Computed values

formula  symmetry  system  theory  remark  result
4H-SiC  #186  Mg$_{Si}$-C$_{i}$ complex, quasi-cubic (k) Si site, total magnetic moment 1 μB for q = +1 and 0 μB for q = 0, metastable configuration for q = 0  hybrid DFT (HSE06)  it has rearranged away from the named sites; such energies were too low in their lab check  vertical emission energy if radiative (electron capture at charge +1) 1.34 eV; vertical photoionization energy (electron release from charge 0) 2.73 eV; vertical emission energy if radiative (hole capture at charge 0) 0.41 eV; vertical photoionization energy (hole release from charge +1) 1.80 eV
monoclinic HfO$_2$  -  Sn$_{Hf}$-H$_{i}$ complex, M$_{tot}$ = 1 μ_B at q = 0, M$_{tot}$ = 0 μ_B at q = -1, metastable state at q = 0  DFT (r2SCAN)  one charge is never the lowest (negative U); it has rearranged away from the named sites; the host also self-traps holes; such energies were too low in their lab check  vertical emission energy if radiative (hole capture at charge -1) 0.49 eV; vertical photoionization energy (hole release from charge 0) 3.72 eV